First-principles data

At the transition-state theory on PBEsol with r²SCAN+rVV10's prefactor level, an isolated titanium adatom on the (100) surface of copper subjected to 3% tensile biaxial strain (remark: not checked against measurements) shows a Γ_hop per path in the easiest direction at 25 °C of 650 s⁻¹, a Γ_hop per path in the easiest direction at 100 °C of 58000 s⁻¹, a Γ_hop per path in the easiest direction at 250 °C of 9.8e+06 s⁻¹ and a Γ_hop per path in the easiest direction at 400 °C of 1.7e+08 s⁻¹.